a-HfO2 carrying 6.7 OH nm⁻², 3.3 nm⁻² of which were then replaced by Cl, recoil ejection of Hf from the surface, kick along the outward normal to the Hf atom, which has 5 Hf-O and 2 Hf-Cl bonds to the surface and lies 3.39 Å below the highest atom, 1.19 nm² cell at 0 K, one trajectory after a recoil of 15.57 eV, the departing fragment being the kicked atoms with any ligands that hung on them, less any that have broken away by r2SCAN molecular dynamics (remark: may be off, as the trajectory didn't conserve energy well; a learned potential made the glass) => vertical rise of the escaping fragment at 166.49 fs 3.51 Å, vertical rise of the escaping fragment at 210.94 fs 4.00 Å, vertical rise of the escaping fragment at 257.84 fs 4.51 Å, vertical rise of the escaping fragment at 309.67 fs 5.01 Å, vertical rise of the escaping fragment at 404.06 fs 5.50 Å, vertical rise of the escaping fragment at 458.55 fs 6.00 Å